First-principles data

1. GeGaAsSe (P3m1): HSE06+D3(BJ) theoretical smallest direct gap 1.179 eV, orientationally averaged effective hole mass (harmonic average) 0.269 mₑ
2. cubic V4WZr (F-43m): HSE06 lowest optical phonon frequency at Γ (imaginary shown as negative) 155.6 1/cm
3. rhombohedral ordered Cd0.25Zn0.75Se (R3m), -1.2% biaxial strain parallel to (11-20): GGA-PBEsol (remark: without LO-TO splitting) highest-frequency Γ mode without LO–TO splitting 239 1/cm
4. orthorhombic Au5Cu (Pmmm): HSE06 theoretical Eg 0.00 eV
5. orthorhombic Cd2In2S8Zn3 (F222), (001) in-plane biaxial strain of -3.6%, no out-of-plane cell relaxation: HSE06 theoretical smallest direct gap 2.513 eV, strain energy Es 23.60 meV per atom, mean in-plane stress σ∥ (positive = tensile) -4.848 GPa
6. tetragonal AcN4VZn2 (I-42m), uniaxial strain ∥ [001]: -1%: GGA-PBEsol static dielectric constant 22.8
7. Cu2GeS2Te (Imm2), -1% uniaxial strain along [010]: r2SCAN-L strain energy Es -0.605 meV per atom, uniaxial stress (tension positive) -0.982 GPa
8. orthorhombic ordered Sn0.375Ge0.625 (Amm2): GGA-PBEsol lowest optical phonon frequency at Γ (imaginary shown as negative) 39.32 1/cm
9. rhombohedral Cd2Mg2Te5Zn (R3m): r²SCAN effective mass of electrons 0.14 mₑ
10. cubic Co3Si (Fm-3m): HSE06 (remark: without LO-TO splitting) highest-frequency Γ mode without LO–TO splitting 316 1/cm
11. trigonal Br6MgRbSb (P312): r²SCAN static dielectric constant 9.3
12. TaPd2Al (P4/mmm), +1% biaxial strain in the (001) plane: HSE06 theoretical Eg 0.00 eV